Simulation summary

IrO2 in P42/mnm, Sr substituting for Ir, 1 in 8
functional: HSE
ΔE_sub: -0.5 eV

Fe-Co-Ni compound Fe3Co4Ni5 in P2/m, Zn substitutional on Ni (site 1 of 3), 1 in 10
functional: MACE-MPA-0 (machine-learned potential)
ΔE_sub: 0.2 eV

BaC2 in C2/c, Sr substituting for Ba, 1 in 8
functional: TM
remark: doubtful: it includes the strain energy of another functional's geometry
ΔE_sub: -0.1 eV

Ga2Ti4CN in P-3m1, vanadium substitutional on Ti (next to 3 C), 1 in 16
functional: DFT-LDA
remark: doubtful: it includes the strain energy of another functional's geometry
ΔE_sub: 0.5 eV

La4Bi2AsN2 in C2/m, Sb substituting for Bi, 1 in 6
functional: rev-vdW-DF2
remark: doubtful: it includes the strain energy of another functional's geometry
ΔE_sub: -0.2 eV

Co-Ni-Cu-Al compound CoNi3Cu2Al6 in Amm2, Pb substitutional on Al (next to 6 Al, 2 Cu and 6 Ni), 1 in 12
functional: r²SCAN
ΔE_sub: 3.0 eV

KIrS2 in R3m, Sb substituting for S (site 1 of 2), 1 in 14
functional: HSE
remark: doubtful: it includes the strain energy of another functional's geometry
ΔE_sub: 2.6 eV

Hf3AlN in Cmcm, Co substituting for Al, 1 in 6
functional: HSE
ΔE_sub: 1.5 eV